First-principles data

When a bilayer of α-In2Se3 (fourfold side down) on α-In2Se3 (fourfold side up) midway between AcBbA BcCaB and AcBbA CaAbC stacking (stacking listed bottom to top, anions in uppercase, under an out-of-plane electric field D/ε0, positive pointing up, fixed atomic positions) is calculated with rev-vdW-DF2 (remark: not checked against measurements), the energy relative to AcBbA BcCaB stacking at 2 V/nm is 20.18 meV per unit cell.